Within transition-state theory on HSE06-D3(BJ)//r2SCAN+rVV10, the reaction O-H* + AsH3 → O-AsH2* + H2 on SiO2 (amorphous, dried, strained exposed Si, 1.4 free OH/nm²) (1.45 nm² supercell, gas pressure 10 Pa) (remark: r2SCAN+rVV10 missed its lab check on sticking probabilities; one patch of a glass that a learned potential made; the slab has a lower form; with estimated vibrations) is found to have a log10[k(250 °C)/s⁻¹] for the adsorbed precursor state reacting of -12.8. Within transition-state theory on ωB97M-V//r2SCAN+rVV10, the reaction Ru(dmbd)(CO)2* + H2 → Ru(dmbd)(CO)(H2)* + CO (with the co-reactant's H-H bond parted) on amorphous Si3N4 with 4.3 NH2 and 4.3 NH per nm², carrying the product of Ru(dmbd)(CO)3 → Ru(dmbd)(CO)2* + CO (1.16 nm² supercell, gas pressure 10 Pa) (remark: not checked against measurements; its edge-sharing tetrahedra may be unusually reactive; one patch of a glass that a learned potential made; the ligand could probably leave far faster unaided; the slab has a lower form; with estimated vibrations) is found to have a log10[k(250 °C)/s⁻¹] for the adsorbed precursor state reacting of -7.7. Within transition-state theory on rev-vdW-DF2//r2SCAN+rVV10, the reaction O-[C6H11]* + MoCl5 → O-MoCl4* + [C6H11]Cl at a full inhibitor layer of 3-hexyne (bound by hexyne + H* → C6H11*; 2.5 per nm²), less one molecule per cell, on amorphous HfO2 with 6.7 OH per 100 Å² of surface (1.19 nm² supercell, gas pressure 10 Pa) (remark: not checked against measurements; one patch of a glass that a learned potential made; with estimated vibrations) is found to have a log10[k(400 °C)/s⁻¹] for the adsorbed precursor state reacting of 1.5.